Simulation summary

DFT-PBE predicts that ordered Hf<sub>0.5</sub>Zr<sub>0.5</sub>GeO<sub>4</sub> (No. 82) (ε = +1% along [110], all other strain components zero) has a strain energy of 1.054 meV/atom and a stress along the uniaxial loading direction (positive for tension) of 3.655 GPa.